Simulation summary

ordered Sn<sub>0.5</sub>Ge<sub>0.5</sub>Se (Pmc2<sub>1</sub>), [100] axis strained uniaxially by -4.5% | r2SCAN+rVV10 (remark: without LO-TO splitting) | maximum zone-center phonon frequency (no LO-TO splitting): 229 cm⁻¹
ZnCdSSe (R3m) | MACE-MPA-0+D3(BJ) (machine-learned potential) (remark: without LO-TO splitting) | maximum zone-center phonon frequency (no LO-TO splitting): 293 cm⁻¹